First-principles data

Task: estimate the vdW-DF-C09 result for Cd_In (site 3 of 3) in ordered In₀.₇₅Ga₀.₂₅Se (P1̄) (on 1 of 12 sublattice sites) (remark: doubtful: it includes the strain energy of another functional's geometry).
Answer: substitution energy 0.68 eV

Q: What does DFT (LDA) give for the (010) surface of In5PAsSb3 (Imm2) (8.9 Å film)?
A: The electron affinity is 4.26 eV.

Q: What does PET-OMat-S (machine-learned potential) give for a neutral H interstitial in TlSe-type KInS2 (I4/mcm) (32-atom cell, from the pure elements)?
A: The formation energy is 1.13 eV.

Q: What does DFT-r2SCAN give for NiAgCu12Ge2 (Imm2)?
A: The mean distance from Ni to its 12 nearest neighbours is 2.546 Å.

Q: What does DFT-PBEsol give for the (001) surface plane of Y₃Co (Pnma) (12.3 Å thick film)?
A: The surface energy is 1.24 J/m².

Q: What does TPSSh give for Nb substituting for W in WN2 (Fd-3m) (1 in 8) (remark: doubtful: the moment doesn't fit the electron count, so bands are partly filled on this k-mesh)?
A: The computed widest gap near the Fermi level is 1.131 eV, the computed gap between filled and empty levels is 0.000 eV, the net spin moment of the cell is 0.501 μB and the largest spin moment on one atom is 0.042 μB.

Q: What does DFT-r2SCAN give for the (001) surface plane of ScRhAs (Pnma) (3.7 Å thick film)?
A: The work function is 3.11 eV.

Q: What does BLYP give for the (110) surface plane of Sc₅IrZn₄ (P4/mmm) (9.3 Å thick film) (remark: doubtful: it includes the strain energy of another functional's geometry)?
A: The surface energy is 1.17 J/m².

Task: estimate the r2SCAN+rVV10 result for the (100) surface of ScTaO4 (Pmn21) (5.9 Å film).
Answer: ionization energy 7.21 eV

Q: What does r2SCAN+rVV10 give for YScAg₄ (P4/mmm)?
A: The density of states within about 0.2 eV of the Fermi level is 0.403 states/eV per atom.

Q: What does DFT-r2SCAN give for Co3Pt2Cu7 (P2/m)?
A: The density is 11.54 g/cm³, the mean distance to the nearest neighbour is 2.502 Å, the lattice constant a is 5.180 Å, the lattice constant b is 3.681 Å, the lattice constant c is 7.946 Å and the β of the conventional cell is 106.0 °.

Q: What does SevenNet-0 (machine-learned potential) give for Br_I in potassium iododichloride (KICl₂) (R3̄m) (on 1 of 7 sublattice sites)?
A: The substitution energy is 0.17 eV.

Task: estimate the DFT-r2SCAN result for Cu_Ni (next to 3 Fe and 9 Ni) in FeNi₄ (R3̄m) (on 1 of 28 sublattice sites).
Answer: substitution energy 0.31 eV

Task: estimate the DFT (LDA) result for KTi₃O₆ (P2₁/m) (remark: doubtful: it includes the strain energy of another functional's geometry).
Answer: formation energy -3.30 eV per atom

Q: What does DFT-HSE06 give for S_Cu (2-fold site) in Cu₄O₃ (I4₁/amd) (on 1 of 16 sublattice sites)?
A: The net spin moment of the cell is 7 μB and the largest spin moment on one atom is 0.739 μB.

Q: What does r2SCAN+SOC give for the (101) surface plane of Sc₅Pd₄Al (P4/mmm) (9.7 Å thick film)?
A: The density of states within about 0.2 eV of the Fermi level is 0.727 states/eV per atom.